According to optB88-vdW, trigonal HfTiS4 [P-3m1, no. 164] (ε_[0001] = -1.2%, uniaxial) has a softest optical mode frequency at q = 0 (negative if unstable) of -45.06 1/cm.

At the PBE+D3(BJ) level, trigonal InGaS2 [P-3m1, no. 164] shows a softest optical mode frequency at q = 0 (negative if unstable) of 21.64 1/cm.

According to MEAM (force field), tetragonal MnFeNi2 [I-4m2, no. 119] has a softest optical mode frequency at q = 0 (negative if unstable) of 183.5 1/cm.

According to PET-OMAD-S (machine-learned potential), rhombohedral Sb2B3N5 [R3m, no. 160] has a softest optical mode frequency at q = 0 (negative if unstable) of -33.95 1/cm.